Relaxed structures from a DFT study of a free-standing (001) film of 6 cation layers cut from brookite (Pbca) TiO2; indexed on a 9.2 × 5.4 × 5.1 Å cell, with 5 HF taken up on each face per 50 Å² cell

They can include metastable forms, forms that only their symmetry keeps from distorting, and reference structures, such as a clean host or a free molecule. Many lattices were held, and may come from another functional. Learned potentials proposed many of the starting structures, and made any amorphous part.

A film (10 F, 10 H, 48 O and 24 Ti atoms), relaxed in r2SCAN+rVV10:
92
Lattice="5.4414 0 0 0 9.1668 0 0 0 33.6" pbc="T T F"
H 0.555 6.731 7.024
O 1.011 7.568 7.163
H 0.313 8.201 7.415
F 4.574 0.187 8.1
F 1.797 4.385 8.136
H 1.823 7.333 8.374
H 3.287 6.884 9.011
F 3.237 2.162 9.086
F 0.498 2.437 9.084
O 2.372 7.144 9.233
H 4.332 4.106 9.37
F 4.948 6.668 9.419
Ti 4.832 0.955 9.719
Ti 2.046 3.568 9.703
O 3.706 4.494 10.001
O 0.824 9.138 10.113
O 3.547 0.068 10.734
O 0.873 4.535 10.722
Ti 2.032 8.101 10.963
Ti 4.859 5.846 11.078
O 4.816 2.108 11.478
O 2.087 2.482 11.485
O 3.313 6.644 11.81
O 0.626 7.057 11.883
Ti 3.247 1.281 12.341
Ti 0.515 3.313 12.344
O 4.657 4.688 12.62
O 1.938 9.077 12.622
O 4.647 0.101 13.302
O 1.916 4.497 13.301
Ti 3.234 5.75 13.528
Ti 0.532 8.033 13.58
O 3.324 2.125 14.041
O 0.602 2.472 14.037
O 4.855 6.71 14.43
O 2.144 7.06 14.434
Ti 4.908 1.185 14.942
Ti 2.194 3.428 14.935
O 3.542 4.677 15.18
O 0.821 9.089 15.194
O 3.538 0.103 15.853
O 0.821 4.497 15.856
Ti 4.941 5.781 16.082
Ti 2.232 7.969 16.1
O 4.836 2.128 16.612
O 2.114 2.473 16.611
O 3.349 6.705 16.988
O 0.627 7.051 16.987
Ti 3.23 1.209 17.498
Ti 0.522 3.398 17.516
O 4.642 4.682 17.743
O 1.925 9.076 17.746
O 4.642 0.09 18.405
O 1.921 4.502 18.419
Ti 3.269 5.751 18.663
Ti 0.555 7.994 18.657
O 3.318 2.119 19.165
O 0.608 2.469 19.169
O 4.861 6.708 19.562
O 2.138 7.053 19.558
Ti 4.931 1.146 20.019
Ti 2.228 3.43 20.071
O 3.547 4.682 20.298
O 0.816 9.078 20.297
O 3.525 0.102 20.976
O 0.806 4.491 20.979
Ti 4.948 5.866 21.255
Ti 2.216 7.898 21.258
O 4.836 2.122 21.716
O 2.149 2.535 21.789
O 3.376 6.697 22.113
O 0.647 7.072 22.121
Ti 0.604 3.334 22.521
Ti 3.431 1.078 22.635
O 4.59 4.644 22.877
O 1.916 9.11 22.865
O 4.64 0.042 23.486
O 1.758 4.685 23.598
Ti 3.417 5.611 23.896
Ti 0.631 8.224 23.88
F 0.514 2.512 24.18
H 1.131 5.074 24.228
O 3.091 2.037 24.365
F 4.965 6.742 24.515
F 2.226 7.017 24.513
H 2.177 2.296 24.587
H 3.64 1.846 25.224
F 3.666 4.794 25.464
F 0.89 8.993 25.499
H 5.148 0.976 26.184
O 4.45 1.609 26.436
H 4.907 2.446 26.576

A film (10 F, 10 H, 48 O and 24 Ti atoms), relaxed in r2SCAN+rVV10:
92
Lattice="5.4414 0 0 0 9.1668 0 0 0 33.2" pbc="T T F"
O 4.388 5.136 7.024
H 4.947 4.35 7.064
H 3.476 4.834 7.178
F 4.569 0.287 7.904
F 1.854 4.362 7.891
H 4.791 6.017 8.16
H 0.606 6.83 8.805
F 3.239 2.184 8.877
F 0.508 2.457 8.88
H 1.511 0.263 8.978
O 5.127 6.549 8.981
F 2.254 7.089 9.219
Ti 4.765 1.039 9.497
Ti 2.109 3.634 9.547
O 0.973 0.07 9.762
O 3.541 4.631 9.92
O 3.59 0.063 10.511
O 0.821 4.53 10.542
Ti 4.745 5.683 10.762
Ti 2.135 7.928 10.858
O 4.811 2.113 11.283
O 2.096 2.495 11.277
O 0.582 7.124 11.596
O 3.34 6.712 11.683
Ti 3.235 1.281 12.14
Ti 0.515 3.326 12.14
O 4.651 4.691 12.42
O 1.923 9.084 12.403
O 4.627 0.101 13.097
O 1.919 4.5 13.104
Ti 0.505 8.019 13.319
Ti 3.249 5.739 13.378
O 3.315 2.125 13.836
O 0.598 2.473 13.839
O 4.86 6.706 14.233
O 2.129 7.061 14.22
Ti 4.912 1.175 14.741
Ti 2.178 3.416 14.733
O 3.538 4.675 14.99
O 0.814 9.086 14.974
O 3.531 0.102 15.651
O 0.816 4.497 15.66
Ti 4.944 5.788 15.897
Ti 2.214 7.979 15.882
O 4.833 2.125 16.412
O 2.109 2.475 16.412
O 3.337 6.706 16.784
O 0.62 7.055 16.788
Ti 3.226 1.206 17.3
Ti 0.515 3.397 17.317
O 4.638 4.685 17.547
O 1.913 9.081 17.538
O 4.633 0.092 18.207
O 1.915 4.503 18.224
Ti 3.259 5.758 18.458
Ti 0.549 7.999 18.463
O 3.309 2.119 18.968
O 0.6 2.474 18.975
O 4.855 6.709 19.364
O 2.132 7.058 19.356
Ti 4.923 1.153 19.821
Ti 2.222 3.435 19.879
O 3.544 4.682 20.099
O 0.809 9.081 20.095
O 3.518 0.106 20.778
O 0.806 4.498 20.795
Ti 4.936 5.86 21.057
Ti 2.213 7.905 21.059
O 4.83 2.127 21.515
O 2.147 2.54 21.602
O 3.36 6.692 21.912
O 0.635 7.075 21.922
Ti 0.593 3.34 22.342
Ti 3.423 1.096 22.434
O 4.581 4.645 22.685
O 1.907 9.111 22.657
O 4.629 0.045 23.278
O 1.757 4.651 23.437
Ti 3.407 5.618 23.702
Ti 0.618 8.215 23.65
F 0.474 2.502 23.98
O 3.045 1.964 24.216
H 1.214 4.855 24.215
F 4.935 6.763 24.322
F 2.226 7.038 24.314
H 2.126 2.246 24.394
H 3.383 1.434 25.036
F 3.606 4.866 25.295
F 0.878 8.942 25.306
H 4.7 0.253 26.022
H 3.229 8.937 26.138
O 3.788 0.555 26.176

A film (10 F, 10 H, 48 O and 24 Ti atoms), relaxed in r2SCAN+rVV10:
92
Lattice="5.4414 0 0 0 9.1668 0 0 0 33.4" pbc="T T F"
H 3.267 7.019 7.003
O 3.721 6.182 7.15
H 3.021 5.551 7.404
F 4.507 0.208 8.119
F 1.837 4.404 8.09
H 4.533 6.422 8.36
H 0.555 6.871 8.996
F 3.208 2.153 9.075
F 0.508 2.426 9.073
O 5.082 6.614 9.218
H 1.6 0.484 9.355
F 2.216 7.088 9.406
Ti 4.756 1.021 9.689
Ti 2.097 3.634 9.707
O 0.974 0.095 9.986
O 3.532 4.619 10.097
O 3.583 0.052 10.706
O 0.814 4.522 10.723
Ti 4.738 5.656 10.948
Ti 2.125 7.912 11.064
O 4.795 2.108 11.468
O 2.083 2.483 11.467
O 0.58 7.111 11.795
O 3.334 6.698 11.868
Ti 3.226 1.277 12.326
Ti 0.512 3.311 12.327
O 4.644 4.679 12.609
O 1.925 9.068 12.604
O 4.625 0.094 13.285
O 1.912 4.49 13.288
Ti 0.5 8.01 13.511
Ti 3.238 5.727 13.567
O 3.312 2.116 14.023
O 0.593 2.462 14.024
O 4.85 6.7 14.422
O 2.121 7.049 14.413
Ti 4.902 1.163 14.928
Ti 2.178 3.401 14.921
O 3.53 4.667 15.178
O 0.808 9.079 15.166
O 3.527 0.092 15.84
O 0.806 4.488 15.838
Ti 4.938 5.791 16.084
Ti 2.204 7.978 16.07
O 4.825 2.118 16.597
O 2.107 2.465 16.594
O 3.332 6.7 16.97
O 0.615 7.047 16.975
Ti 3.225 1.192 17.505
Ti 0.507 3.395 17.473
O 4.634 4.679 17.732
O 1.906 9.073 17.727
O 4.623 0.086 18.4
O 1.913 4.492 18.395
Ti 3.252 5.756 18.635
Ti 0.523 8 18.655
O 0.604 2.463 19.143
O 3.314 2.111 19.163
O 4.839 6.7 19.542
O 2.12 7.043 19.55
Ti 4.956 1.186 20.03
Ti 2.188 3.429 20.045
O 3.524 4.673 20.286
O 0.812 9.075 20.278
O 0.788 4.489 20.941
O 3.52 0.086 20.987
Ti 4.907 5.803 21.223
Ti 2.183 7.858 21.255
O 4.838 2.077 21.723
O 2.112 2.461 21.73
O 3.334 6.682 22.087
O 0.602 7.079 22.109
Ti 3.342 1.175 22.469
Ti 0.653 3.48 22.659
O 4.62 4.648 22.847
O 1.858 9.11 22.876
O 1.895 4.558 23.427
O 4.497 0.05 23.651
Ti 0.616 8.146 23.82
Ti 3.3 5.55 23.869
F 0.448 2.502 24.207
O 3.154 2.146 24.341
F 4.85 6.775 24.494
F 2.133 6.962 24.486
H 4.066 0.001 24.595
H 2.374 2.617 24.673
H 3.94 2.416 24.841
F 3.608 4.728 25.431
F 0.883 8.847 25.485
H 2.575 8.927 25.974
O 3.539 9.067 26.016
H 3.913 8.265 26.397
